Computed values

- Si(100)-(2×1) with one Cl on each dimer atom and adsorbed HfI4, non-dissociative adsorption, θ = 0.85 nm⁻²: r2SCAN+rVV10 (remark: at best metastable, as a reacted form is lower in r2SCAN+rVV10) shortest nonbonded distance from adsorbate Hf to surface Cl 4.14 Å, largest change in Hf-I bond length on adsorption 0.008 Å
- Hf(NMe2)4 adsorbed on chlorinated monoclinic HfO2(-111), with 2.3 terminal Cl and 6.9 bridging Cl per nm², non-dissociative adsorption, θ = 0.76 nm⁻²: r2SCAN+rVV10 shortest nonbonded distance from adsorbate Hf to surface Cl 4.03 Å, largest change in Hf-N bond length on adsorption 0.013 Å, largest change in C-N bond length on adsorption -0.010 Å